{"compound": "CH3C(CH2)CH3(ads) on Ru(0001)", "method": "rev-vdW-DF2", "remark": "this method missed its lab check on binding energies", "harmonic free energy of adsorption at 10 Pa (200 °C) [eV]": -0.22, "harmonic free energy of adsorption at 10 Pa (300 °C) [eV]": 0.05, "harmonic free energy of adsorption at 10 Pa (400 °C) [eV]": 0.32}
{"compound": "CHD* on Mo(321)", "system": "chd: 1,3-cyclohexadiene", "method": "rev-vdW-DF2", "remark": "this method missed its lab check on binding energies", "harmonic free energy of adsorption at 10 Pa (200 °C) [eV]": -1.66, "harmonic free energy of adsorption at 10 Pa (300 °C) [eV]": -1.39, "harmonic free energy of adsorption at 10 Pa (400 °C) [eV]": -1.12}
{"compound": "MoOI2 adsorbed on Si-terminated tetragonal MoSi2(112)", "method": "optB88-vdW//rev-vdW-DF2", "remark": "the same calculation in rev-vdW-DF2 missed its lab check on binding energies; some starts fell apart, so it may be short-lived", "harmonic free energy of adsorption at 10 Pa (200 °C) [eV]": -2.92, "harmonic free energy of adsorption at 10 Pa (300 °C) [eV]": -2.61, "harmonic free energy of adsorption at 10 Pa (400 °C) [eV]": -2.30}